When substitutional Cu on the Si site in 3C-SiC (space group F-43m) (lowest-energy structure taken separately for each charge) is calculated with DFT-r2SCAN (remark: the spin is unsure; not checked against measurements), the transition level above valence band (0/-1) is 1.10 eV, the pressure coefficient of the transition level's height above the valence band (0/-1) is 3 meV/GPa and the pressure coefficient of the transition level's depth below the conduction band (0/-1) is -6 meV/GPa.
When an extra Cu atom in amorphous SiOₓ with x = 1.75 (mean over cells' lowest sites) is calculated with DD-PBE0 on r2SCAN geometries (remark: not checked against measurements; the glass is a bond-switching model; charge or spin leaves the guest in some cells), the transition level above valence band (+2/+1) is 0.53 eV.
We ran DFT-r2SCAN on the vanadium interstitial in diamond cubic Si (space group Fd-3m) (net magnetization 3 μB (q = +2), 4 μB (q = +1)) (remark: this level is far from its measurements; this method missed its lab check) and found that its transition level above valence band (+2/+1) is 0.20 eV and its transition level below conduction band (+2/+1) is 0.57 eV.
When the Ta interstitial in sapphire (Al2O3) is calculated with DD-RSH-CAM (remark: a lower state may be missing; spin-orbit coupling matters here, and is left out; less sure for a partly filled d or f shell; the host's gap may be too wide; this method missed its lab check), the transition level above valence band (+3/+1) is 6.59 eV, the transition level below conduction band (+3/+1) is 3.39 eV, the transition level above valence band (+1/-2) is 8.44 eV, the transition level below conduction band (+1/-2) is 1.54 eV, the transition level above valence band (-2/-3) is 8.93 eV and the transition level below conduction band (-2/-3) is 1.05 eV.